DFT results

B-substituted wurtzite AlN (12.5% cation-site substitution) (σ = 0, single SQS configuration, Al42B6N48) was studied in r2SCAN meta-GGA, where its static dielectric constant perpendicular to c at fixed strain equals 8.50 and its ε_zz (static, z ∥ c) at constant strain equals 9.86.